First-principles data

Compound & Symmetry & Case & Method & Remark & Result \\
\hline
orthorhombic Ti4ZnN2 & Cmcm & neutral titanium on the zinc site (Ti_Zn), supercell size: 42 atoms, reference: pure elements & SCAN+rVV10 & doubtful: it includes the strain energy of another functional's geometry & defect formation energy 2.20 eV \\
rhombohedral ordered Hg0.5Cd0.5S0.5Te0.5 & R3m & nitrogen-on-sulfur substitution (N_S), 1 of 7 replaced & HSE06 & doubtful: it includes the strain energy of another functional's geometry & substitutional energy 4.04 eV \\
trigonal HgBr2 & P-3m1 & 2D slab, layer count 4 & LDA & - & E_vac − E_CBM 5.53 eV \\
orthorhombic ordered In0.4Al0.6P0.8As0.2 & Imm2 & - & r2SCAN+D4 & - & calculated band gap 1.78 eV \\